r²SCAN+rVV10 on rescaled rev-vdW-DF2 geometries run on subsurface interstitial S under the Si-terminated NbSi2(10-12) surface, 1.0 S atoms/nm², most stable site 2.15 to 4.3 Å deep (remark: the same calculation in rev-vdW-DF2 missed its lab check on pure metals; metastable, as a structure with a displaced host atom lies over 1 eV lower) finished: absorption energy (S referenced to gas-phase H2S − H2, negative = exothermic) = 3.88 eV, energy relative to adsorbed S = 6.07 eV